Simulation summary

BeGa2ThN4 (P3121) by hybrid DFT (HSE06) → calculated bandgap 2.42 eV
tetragonal PtS by DFT (r2SCAN) → maximum directional lattice thermal conductivity at room temperature from the Boltzmann transport equation with r2SCAN 75.92 W/(m K)